HSE06+BSE gives tetragonal BaTa2O6 [P4/mmm] a refractive index at 589 nm with excitons of 2.360.
LDA predicts that cubic TaAl [P213] (keeping the TaSn lattice) has a density of states within about 0.2 eV of the Fermi level of 0.953 states/eV per atom.
r2SCAN predicts that triclinic TiBr2Cl [P1] (remark: doubtful: it includes the strain energy of another functional's geometry) has an energy of formation of -1.7 eV/atom.
HSE06 predicts that orthorhombic CoPt3O6 [Cmmm] (under an applied pressure of 2 GPa) (remark: not the ground state) has a largest spin moment on one atom of 2.739 μB.
HSE06 gives Zr2AgCd [P4/mmm] a density of states within about 0.2 eV of the Fermi level of 0.927 states/eV per atom, a mean Fermi velocity of 4.172 10⁵ m/s, an elastic constant C11 of 85.25 GPa, an elastic constant C12 of 115.8 GPa, an elastic constant C13 of 80.30 GPa and an elastic constant C33 of 149.1 GPa.
M06-SX gives Ag2LaZn3 [P6/mmm] a density of states within about 0.2 eV of the Fermi level of 0.310 states/eV per atom.
HSE06 gives Cd2SnPbPAs3 [P1] a volume of 28 Å³/atom.
MS0 predicts that monoclinic FePt2Ni [C2/m] has a net moment of 1.2 μB/atom.
PET-OMat-S (machine-learned potential) predicts that rhombohedral ordered Sr0.5Ca0.5Te [R3m] has a volume of 36 Å³/atom.
PBEsol predicts that monoclinic MnCo2Ni2 [C2/m] has a volume of 11 Å³/atom.
rSCAN gives orthorhombic Ta2Nb2AsN3 [Pmm2] (-0.8% (001) biaxial strain) (remark: doubtful: the gap is so narrow that the bands may be crossed or inverted) a calculated band gap of 0.1 eV.
MACE-MPA-0 (machine-learned potential) predicts that orthorhombic MgIn3Sc4Ni2 [Amm2] has a volume of 20 Å³/atom.
r2SCAN predicts that InMnVCl6 [P312] (remark: without LO-TO splitting) has a top optical phonon of 273 cm-1.
r2SCAN gives orthorhombic Ir2PdZn3 [Cmmm] a lattice constant a of 4.230 Å, a lattice constant b of 12.69 Å, a lattice constant c of 3.043 Å, a density of 13.97 g/cm³ and a mean distance to the nearest neighbour of 2.597 Å.
revTPSS gives cubic Nb6RuIr [Pm-3] a density of states within about 0.4 eV of the Fermi level of 0.703 states/eV per atom.
AM05 predicts that Y2HfAs3 [P-3m1] has a volume of 22 Å³/atom.